When ZnCdO4 [P21/c] is calculated with PBEsol+U (remark: doubtful: it includes the strain energy of another functional's geometry), the mixing enthalpy with respect to Pa-3 ZnO2 and Pa-3 CdO2 is 26.84 meV per atom.